First-principles data

Formula  System  Method  Remark  In 1s BE shift (initial state only) vs. mean In BE of the defect-free film [eV]  In 1s BE shift (initial state only, same atom, defective minus pristine) [eV]
amorphous-phase InGaZnO4  In atom (bonded to 5 O; to 6 O without the defect; 3.93 Å from the defect) at an O vacancy holding one H (charge -1; as H on metal; the missing O was bonded to 1 In, 1 Ga and 1 Zn; nearest metals In at 1.6 Å, Ga at 1.7 Å, Zn at 2.5 Å, Zn at 2.7 Å and Ga at 3.7 Å)  r²SCAN  not checked against measurements; a learned potential made the glass; metals trap two of the electrons, and in HSE06 such forms are almost never as stable as charge +1; without the cell's charged background, about 0.2 eV higher per unit of positive charge; with the core hole its sign may differ  -0.09  -0.52
amorphous InGaZnO_x (In/Ga/Zn molar ratio 4/1/1)  In atom (bonded to 6 O and 1 H; to 6 O without the defect; 2.05 Å from the defect) at interstitial H (charge -1; as H on metal; nearest metals In at 1.7 Å, In at 2.1 Å, In at 3.1 Å, Ga at 3.2 Å and Ga at 3.4 Å)  r²SCAN  not checked against measurements; a learned potential made the glass; usually not the lowest form at this charge; without the cell's charged background, about 0.2 eV higher per unit of positive charge; with the core hole its sign may differ  0.21  0.10
amorphous InGaZnO_x (In/Ga/Zn molar ratio 2/1/1)  In atom (with a share of the trapped electrons; neighbours O at 2.13, 2.24, 2.27 and 2.35 Å; nearest metal Zn at 2.73 Å; 3.96 Å from the defect) at interstitial H (charge -1; as a hydroxyl; nearest metals Ga at 2.4 Å, In at 2.7 Å, In at 2.9 Å, Zn at 2.9 Å and In at 3.1 Å)  r²SCAN  not checked against measurements; a learned potential made the glass; the structure isn't a minimum in HSE06; it may ionize in a larger cell; metals trap two of the electrons, and in HSE06 such forms are almost never as stable as charge +1; includes a lasting rearrangement of the glass; without the cell's charged background, about 0.2 eV higher per unit of positive charge; with the core hole its sign may differ  0.00  -0.27
amorphous InGaZnO_x (In/Ga/Zn molar ratio 10/1/1)  In atom (bonded to 6 O; 2.81 Å from the defect) at interstitial H (charge +1; as a hydroxyl; nearest metals In at 2.6 Å, In at 2.7 Å, In at 2.8 Å, Ga at 3.0 Å and In at 3.2 Å)  r²SCAN  not checked against measurements; a learned potential made the glass; without the cell's charged background, about 0.2 eV higher per unit of positive charge; with the core hole its sign may differ  -0.41  0.32
amorphous In-Zn-O with In:Zn = 1:3  In atom (bonded to 6 O; 3.32 Å from the defect) at an O vacancy (charge 0; the missing O was bonded to 1 In and 3 Zn; nearest metals Zn at 1.7 Å, Zn at 1.8 Å, In at 2.0 Å, Zn at 2.4 Å and In at 3.3 Å)  r²SCAN  not checked against measurements; a learned potential made the glass; with the core hole its sign may differ  -0.03  0.01
amorphous In-Ga-O with In:Ga = 3:1  In atom (bonded to 6 O; 2.21 Å from the defect) at an O vacancy (charge +2; the missing O was bonded to 2 In and 2 Ga; nearest metals In at 2.2 Å, Ga at 2.4 Å, In at 2.5 Å, Ga at 2.6 Å and Ga at 3.4 Å)  r²SCAN  not checked against measurements; a learned potential made the glass; includes a lasting rearrangement of the glass; without the cell's charged background, about 0.2 eV higher per unit of positive charge; with the core hole its sign may differ  0.11  0.26
amorphous In-Ga oxide (In:Ga = 1:1)  In atom (with a share of the trapped electrons; neighbours O at 2.14, 2.16 and 2.17 Å; nearest metal Ga at 2.67 Å; 3.5 Å from the defect) at interstitial H (charge -1; as a hydroxyl; nearest metals Ga at 2.4 Å, Ga at 2.5 Å, In at 2.7 Å, In at 2.7 Å and Ga at 2.7 Å)  r²SCAN  not checked against measurements; a learned potential made the glass; metals trap two of the electrons, and in HSE06 such forms are almost never as stable as charge +1; includes a lasting rearrangement of the glass; without the cell's charged background, about 0.2 eV higher per unit of positive charge; with the core hole its sign may differ  -0.05  -0.30
amorphous InGaZnO_x (In/Ga/Zn molar ratio 5/1/3)  In atom (bonded to 6 O; 2.52 Å from the defect) at interstitial H (charge +1; as a hydroxyl; nearest metals Zn at 2.2 Å, Ga at 2.4 Å, In at 2.5 Å, In at 2.8 Å and In at 2.9 Å)  r²SCAN  not checked against measurements; a learned potential made the glass; without the cell's charged background, about 0.2 eV higher per unit of positive charge; with the core hole its sign may differ  0.23  0.00
amorphous In-Zn-O with In:Zn = 2:1  In atom (bonded to 6 O; to 5 O without the defect; 3.88 Å from the defect) at an O vacancy (charge +2; the missing O was bonded to 3 In and 1 Zn; nearest metals In at 2.1 Å, In at 2.2 Å, Zn at 2.3 Å, In at 2.7 Å and Zn at 3.2 Å)  r²SCAN  not checked against measurements; a learned potential made the glass; includes a lasting rearrangement of the glass; without the cell's charged background, about 0.2 eV higher per unit of positive charge; with the core hole its sign may differ  0.28  0.07
amorphous In-Ga-Zn oxide (In:Ga:Zn = 5:1:6)  In atom (bonded to 5 O and 1 H; to 6 O without the defect; 1.84 Å from the defect) at an O vacancy holding one H (charge -1; as H on metal; the missing O was bonded to 1 In and 3 Zn; nearest metals Zn at 1.6 Å, Zn at 1.8 Å, In at 2.0 Å, Zn at 2.2 Å and Zn at 3.1 Å)  r²SCAN  not checked against measurements; a learned potential made the glass; it may ionize in a larger cell; metals trap two of the electrons, and in HSE06 such forms are almost never as stable as charge +1; without the cell's charged background, about 0.2 eV higher per unit of positive charge; with the core hole its sign may differ  -0.15  0.26
amorphous InGaZnO_x (In/Ga/Zn molar ratio 3/1/2)  In atom (bonded to 5 O; 2.81 Å from the defect) at interstitial H (charge -1; as a hydroxyl; nearest metals Zn at 2.3 Å, Ga at 2.4 Å, Zn at 2.7 Å, In at 2.8 Å and Ga at 2.8 Å)  r²SCAN  not checked against measurements; a learned potential made the glass; it may ionize in a larger cell; metals trap two of the electrons, and in HSE06 such forms are almost never as stable as charge +1; includes a lasting rearrangement of the glass; without the cell's charged background, about 0.2 eV higher per unit of positive charge; with the core hole its sign may differ  0.20  0.10
amorphous In2O3  In atom (bonded to 5 O; 3.42 Å from the defect) at an O vacancy (charge +2; the missing O was bonded to 3 In; nearest metals In at 2.2 Å, In at 2.6 Å, In at 2.7 Å, In at 3.4 Å and In at 3.7 Å)  r²SCAN  not checked against measurements; a learned potential made the glass; includes a lasting rearrangement of the glass; without the cell's charged background, about 0.2 eV higher per unit of positive charge; with the core hole its sign may differ  0.31  0.11